DFT results

Calculations on the reaction Ta-N-H* + BCl3 → Ta-N-BCl2* + HCl (next cycle's ligand exchange; following N-H* + TaCl5 → N-TaCl4* + HCl and then N-TaCl4* + NH3 → N-TaCl3(NH2)* + HCl and then N-TaCl3(NH2)* + NH3 → N-TaCl2(NH2)2* + HCl and then N-TaCl2(NH2)2* + NH3 → N-TaCl(NH2)3* + HCl and then N-TaCl(NH2)3* + NH3 → N-Ta(NH2)4* + HCl; the grafted Ta is bonded to one NH of the surface) on β-Si$_{3}$N$_{4}$(0001) surface with 6.0 NH$_{2}$/nm² and 6.0 NH/nm² (1.50 nm² surface cell) with rev-vdW-DF2//r²SCAN+rVV10 (remark: r2SCAN+rVV10 missed its lab check on barriers) yield a reaction barrier with respect to the adsorbed initial state of 0.91 eV, a transition-state energy relative to the separated reactants of -1.09 eV, a reverse activation energy from an intermediate of 0.77 eV and an overall energy barrier including desorption (largest rise from any state to a subsequent one) of 1.44 eV. Calculations on perovskite SrZrO3 with 1 In for Zr and 1 Nb for Zr in 8 formula units (lowest arrangement found, stress-free, space group P-1, pseudocubic axes a ≤ b ≤ c) with DFT (PBEsol) (remark: the same calculation in r2SCAN+rVV10 missed its lab check) yield an a-axis soft-mode frequency of 103 1/cm, a frequency of the soft mode polarized along b of 91 1/cm, a frequency of the soft mode polarized along c of 149 1/cm, an a-axis soft-mode contribution normalized to the a-axis ionic dielectric constant of 0.14, a fraction of the b-axis ionic permittivity due to the soft mode of 0.17 and a soft-mode dielectric strength normalised to the sum over all polar phonons (E ∥ c) of 0.11.